First-principles data

| formula | system | method | remark | log10(k$_{des}$/s⁻¹) at 200 °C | log10(k$_{des}$/s⁻¹) at 300 °C | log10(k$_{des}$/s⁻¹) at 400 °C |
|---|---|---|---|---|---|---|
| Mo(321) with adsorbed AlF | - | detailed balance with unit sticking on r²SCAN+rVV10//rev-vdW-DF2 | the same calculation in rev-vdW-DF2 missed its lab check on binding energies | -21.9 | -15.4 | -10.9 |
| WO2Cl2 adsorbed on Si-terminated tetragonal WSi2(112) | - | detailed balance with unit sticking on optB88-vdW//rev-vdW-DF2 | the same calculation in rev-vdW-DF2 missed its lab check on binding energies | -12.8 | -7.4 | -3.7 |
| AlH$_{2}$(Me-amd) adsorbed on the Ru(0001) surface | Me-amd: N,N'-dimethylacetamidinate | detailed balance with unit sticking on optB88-vdW//rev-vdW-DF2 | the same calculation in rev-vdW-DF2 missed its lab check on binding energies; some starts fell apart, so it may be short-lived | -19.2 | -12.8 | -8.4 |
| atomic F adsorbed on Si-terminated TaSi2(10-12) | - | detailed balance with unit sticking on RPBE//rev-vdW-DF2 | the same calculation in rev-vdW-DF2 missed its lab check on binding energies | -35.1 | -26.4 | -20.4 |
| N2 adsorbed on Si-terminated CoSi2(111) | - | detailed balance with unit sticking on rev-vdW-DF2 | this method missed its lab check on binding energies | 12.3 | 12.4 | 12.3 |
| Ir(EtCp)(chd) adsorbed on Ir(211) | chd: 1,3-cyclohexadiene | detailed balance with unit sticking on rev-vdW-DF2 | this method missed its lab check on binding energies | -33.9 | -24.6 | -18.1 |
| cyclo[CH$_{2}$CH$_{2}$CH$_{2}$CH$_{2}$CH$_{2}$] on Si-terminated IrSi(011) (axes b < a < c) | - | detailed balance with unit sticking on optB88-vdW//rev-vdW-DF2 | the same calculation in rev-vdW-DF2 missed its lab check on binding energies | 10.1 | 11.1 | 11.7 |
| SiH3N(CH3)2 adsorbed on Si-terminated C49-TiSi2(021) (axes a < c < b) | - | detailed balance with unit sticking on rev-vdW-DF2 | this method missed its lab check on binding energies; the surface itself rearranges | 5.8 | 8.1 | 9.7 |
| Ti(N(CH3)2)2Cl2 adsorbed on Al-terminated γ-TiAl(110) | - | detailed balance with unit sticking on optB88-vdW//rev-vdW-DF2 | the same calculation in rev-vdW-DF2 missed its lab check on binding energies | -2.9 | 1.4 | 4.4 |
| NO/ε-TaN(10$\bar{1}$1) (N-terminated surface) | - | detailed balance with unit sticking on optB88-vdW//rev-vdW-DF2 | the same calculation in rev-vdW-DF2 missed its lab check on binding energies | -29.8 | -21.6 | -15.9 |
| AlH$_{2}$F adsorbed on the (100) facet of RuAl with Al as the terminating layer | - | detailed balance with unit sticking on rev-vdW-DF2 | this method missed its lab check on binding energies | -6.9 | -2.7 | 0.3 |
| SiH$_{3}$I adsorbed on Si-terminated MnP-type RhSi(011) (axes b < a < c) | - | detailed balance with unit sticking on optB88-vdW//rev-vdW-DF2 | the same calculation in rev-vdW-DF2 missed its lab check on binding energies; a pose with a barely broken bond is lower; some starts fell apart, so it may be short-lived | 9.4 | 10.6 | 11.5 |
| Al(CH3CH(CH2)CH3)I2 adsorbed on Al-terminated Al3Ta(110) | - | detailed balance with unit sticking on rev-vdW-DF2 | this method missed its lab check on binding energies | -5.7 | -1.6 | 1.3 |
| CH3CH2CH3 adsorbed on Cu(111) | - | detailed balance with unit sticking on r²SCAN+rVV10//rev-vdW-DF2 | the same calculation in rev-vdW-DF2 missed its lab check on binding energies | 11.0 | 11.6 | 12.0 |
| Ni(tmeda)Cl2 adsorbed on Ni-terminated δ-Ni2Si(100) (axes b < a < c) | tmeda: tetramethylethylenediamine | detailed balance with unit sticking on rev-vdW-DF2 | this method missed its lab check on binding energies | -9.0 | -4.4 | -1.2 |
| SiBr3Cl adsorbed on Mo/Si-terminated tetragonal MoSi2(110) | - | detailed balance with unit sticking on rev-vdW-DF2 | this method missed its lab check on binding energies | -8.9 | -4.5 | -1.4 |